Simulation summary

formula; space group; case; method; remark; result
Co at the Σ3 (112)[1-10] symmetric tilt grain boundary in fcc Rh; -; substituting for Rh, 5.65 solute atoms per nm²; PBEsol + Landauer transport; "the same calculation in r2SCAN missed its lab check on pure metals' clean boundaries; the functionals differ widely on the added resistance; what a magnetic solute adds depends strongly on the functional; may not be converged"; "specific resistance for spin-up electrons 0.793 fΩ m²; spin-down areal resistance 0.867 fΩ m²"
diamond cubic Si; -; pair made of interstitial Li and substitutional Au, charge 0, spin 1, about C3v symmetry, nucleus: Si with 3 Si at 2.33 Å and 1 Au at 2.36 Å, 2.36 Å from the atom with the most spin; DD-PBE0 on HSE06 geometries; "the ground state is unsure; rough, as it's sensitive to the k-mesh; the isotropic part lacks core polarization"; "²⁹Si a_iso 13.6 MHz; anisotropic part b of the silicon-29 hyperfine interaction (where A∥ = a + 2b) 0.78 MHz"
W; Im-3m, #229; vacancy-mediated migration of Cd, on W's site, paired with a vacancy of W; PBEsol on r2SCAN geometries; the same calculation in r2SCAN missed its lab check on differences between solutes; "diffusion activation energy at the equilibrium vacancy concentration 4.72 eV; activation energy of diffusion at a fixed vacancy concentration 1.31 eV"
grain boundary diffusion of S along the Σ3(112)[1-10] symmetric tilt boundary of fcc Ir; -; -; RPBE; the same calculation in r2SCAN missed its lab check; "Q = E_f + Em along [1-10] (E_f = 0 if no defect must form) 1.17 eV; Q = E_f + Em along [11-1] (E_f = 0 if no defect must form) 2.19 eV; activation energy difference relative to bulk diffusion, along the easiest direction -1.46 eV; difference between grain-boundary and bulk activation energies plus segregation energy (lowest-barrier direction) -2.51 eV"
aqueous conversion of [Hf(C7H4O3)(OH)2(H2O)3] (distorted capped trigonal prismatic, singlet, ligand bound by 1 carboxyl O and 1 phenolic O) to [Hf(C7H4O3)(OH)2(H2O)2] (octahedral, singlet, ligand bound by 1 carboxyl O and 1 phenolic O); -; "balanced by liquid water; ligand, in any protonation state: salicylate"; LC-ωPBE-D3(BJ)/SMD//B3LYP-D4 with no outer waters; not checked against measurements; standard Gibbs energy change (ΔG°, 25 °C) -20.3 kJ mol⁻¹
monoclinic HfO2; P21/c; Si on Hf's site next to a vacancy of O, on the O site with 3 Hf neighbours at a mean 2.08 Å, net spin 0 μB at charge 0 and 1 μB at charge -1; r²SCAN; "one vibration describes it poorly; the host also self-traps holes; such values missed their lab check"; spectral width of the emission at T = 0 K (h⁺ capture, initial q = -1) 0.38 eV
the gas-phase reaction Ba(Me-amd)2 + H2O → Ba(OH)(Me-amd) + HMe-amd; -; Me-amd: N,N'-dimethylacetamidinato; ωB97M-V//PBE0-D3(BJ); not checked against measurements; "ΔGr at 298 K and 1 bar -1 kJ mol⁻¹; ΔGr at 500 K and 1 bar -11 kJ mol⁻¹; ΔGr at 700 K and 1 bar -22 kJ mol⁻¹"
α-Al2O3; R-3c, #167; pair made of a La-for-Al substitution and a Ga-for-Al substitution, charge +1, spin 1/2, about C1 symmetry, nucleus: Ga with 5 O at 1.82 to 2.12 Å, part of the defect, 2.36 Å from the atom with the most spin; DD-PBE0 on HSE06 geometries; -; "nuclear quadrupole coupling constant (NQCC) of gallium-69 28.0 MHz; N↑ − N↓ in the atom's Voronoi cell -0.007 electrons"
otherwise hydrogen-covered 4H-SiC(0001); -; reaction PH3(g) → PH2* + H* (dissociative adsorption) at two neighbouring top atoms (bare Si and bare Si), 0.98 nm² cell; HSE06-D3(BJ)//r2SCAN+rVV10; "r2SCAN+rVV10 missed its lab check on barriers; a spin crossing wasn't calculated; its electronic state is in doubt"; apparent barrier referenced to separated reactants -1.23 eV
(101)-oriented α-cristobalite SiO2 with a single-silanol surface concentration of 4.9 × 10¹⁴ cm⁻²; -; "C atom (in C12H14O3Y; bonded to H, O, 2 C and Y) of the adsorbed product of the step O-Y(MeCp)2* + O3 → O-Y(MeCp)(MeCpO3)* (earlier: Y(MeCp)3 binds at O-H and loses MeCp as MeCpH), coverage 0.61 per nm²"; r2SCAN+rVV10; the product may have lower forms; "C-H bond distance 1.09 Å; C-O bond distance 1.45 Å; min. C-C bond distance 1.51 Å; upper end of the C–C bond-length range 1.57 Å; C-Y bond distance 3.03 Å; vertical position with respect to the top non-H surface atom prior to adsorption 1.2 Å"
CH3I(ads) → CH3(ads) + I(ads) on Al-terminated D023-ZrAl3(110); -; -; optB88-vdW//rev-vdW-DF2; the same calculation in rev-vdW-DF2 missed its lab check; "activation energy from the adsorbed reactant 0.45 eV; transition-state level on the energy profile, with the gas-phase reactant as zero -0.09 eV"
entrance-channel complex of the gas-phase Al(CH3O)2F + CH3OH → Al(CH3O)3 + HF protolysis; -; singlet; r2SCAN-D4//ωB97X-D3(BJ); not checked against measurements; enthalpy at 298 K with respect to the infinitely separated reactants -114.1 kJ mol⁻¹